optB88-vdW//rev-vdW-DF2 run on the reaction CHCCHCCO* → CHCCHC* + CO* on Rh(100) (remark: not checked against measurements) finished: ΔE of reaction with adsorbates at infinite separation = -0.73 eV